Calculated properties

We ran DFT (r2SCAN) on LiSr3Be3(BO3)3F4 in R3m, #160 and found that its mean Bader basin volume V_Bader of Li is 3.6 Å³, its mean Bader basin volume V_Bader of Sr is 16.6 Å³, its mean Bader basin volume V_Bader of Be is 1.3 Å³, its mean Bader basin volume V_Bader of B is 1.6 Å³, its mean Bader basin volume V_Bader of O is 15.6 Å³ and its mean Bader basin volume V_Bader of F is 14.8 Å³.
We ran hybrid DFT (HSE06) on Nb3SCl7 in P3m1 and found that its calculated smallest direct gap is 1.73 eV and its calculated band-gap energy (incl. SOC) is 1.74 eV.
When ThSc4Mg3 in P4/mmm, #123 is calculated with DFT (r2SCAN), the reflectivity for light of wavelength 450 nm is 64 %, the reflectivity for light of wavelength 550 nm is 62 %, the reflectivity for light of wavelength 633 nm is 61 % and the reflectivity for light of wavelength 650 nm is 61 %.
When ordered Hf2.5Ti2.5Si3 in Amm2, #38 is calculated with DFT (r2SCAN), the mean Bader basin volume V_Bader of Hf is 16.3 Å³, the mean Bader basin volume V_Bader of Ti is 10.9 Å³ and the mean Bader basin volume V_Bader of Si is 21.8 Å³.
We ran DFT (r2SCAN) on YSc2Pt3 in P4/mmm, #123 and found that its calculated bandgap energy is 0.00 eV.
We ran DFT (r2SCAN) on Zr3Ti3SiAs2 in P-62m and found that its d_NN(Ti–Si) is 2.53 Å, its d_NN(Ti–As) is 2.70 Å and its d_NN(Zr–Si) is 2.83 Å.
We ran r2SCAN+rVV10 on C17H16O3 in P21, #4 and found that its convex hull distance ΔE_hull is 211 meV atom⁻¹, its cohesion energy is 5.06 eV atom⁻¹ and its crystal density is 1.37 g/cm^3.
When Ti4TaIn3 in I4/mmm, #139 is calculated with DFT (r2SCAN), the total magnetic moment per atom is 0.00 μB per atom.